When trigonal La₂GeF₂ (space group P-3m1) is calculated with DD-r2SCANH with spin-orbit coupling, the energy by which the lowest direct gap exceeds the band gap with the DD-r2SCANH functional is 0.29 eV. We ran DD-r2SCANH with spin-orbit coupling on orthorhombic Ba₂LaGaO₅ (space group Pbcm) and found that its energy by which the lowest direct gap exceeds the band gap with the DD-r2SCANH functional is 0.10 eV.